Sb2Se2S [Pnma]
functional: r2SCAN+rVV10
shear modulus μ: 14 GPa
elastic modulus: 34 GPa

Pd5InP [P4/mmm]
functional: DFT-r2SCAN
shear modulus μ: 60 GPa
elastic modulus: 160 GPa

MgSnO3 [R32]
functional: DFT-r2SCAN
shear modulus μ: 87 GPa
elastic modulus: 223 GPa

Lu4Pb2C [I4/mmm]
functional: DFT-r2SCAN
shear modulus μ: 50 GPa
elastic modulus: 122 GPa

MgCd2S3 [Cmc21]
functional: DFT-r2SCAN
shear modulus μ: 18 GPa
elastic modulus: 49 GPa

La5Ge3N [I4/mcm]
functional: r2SCAN+rVV10
shear modulus μ: 35 GPa
elastic modulus: 83 GPa

DyUN2 [R-3m]
functional: DFT-r2SCAN
shear modulus μ: 110 GPa
elastic modulus: 274 GPa

Li2Co3NbO8 [P4332]
functional: r2SCAN+rVV10
shear modulus μ: 70 GPa
elastic modulus: 182 GPa

CaRh2O4 [Pnma]
functional: r2SCAN+rVV10
shear modulus μ: 89 GPa
elastic modulus: 234 GPa

Lu3TlC [Pm-3m]
functional: DFT-r2SCAN
shear modulus μ: 82 GPa
elastic modulus: 191 GPa

Ti4VN4 [I4/m]
functional: DFT-r2SCAN
shear modulus μ: 155 GPa
elastic modulus: 378 GPa

Ca6Bi3O2 [I4/mmm]
functional: r2SCAN+rVV10
shear modulus μ: 22 GPa
elastic modulus: 57 GPa

Al7Ti8NbN16 [P-1]
functional: DFT-r2SCAN
shear modulus μ: 194 GPa
elastic modulus: 474 GPa

TmHfN2 [P4/mmm]
functional: DFT-r2SCAN
shear modulus μ: 176 GPa
elastic modulus: 423 GPa

La2TaN3 [Immm]
functional: DFT-r2SCAN
shear modulus μ: 91 GPa
elastic modulus: 229 GPa

Ba5YO6 [C2/m]
functional: DFT-r2SCAN
shear modulus μ: 42 GPa
elastic modulus: 107 GPa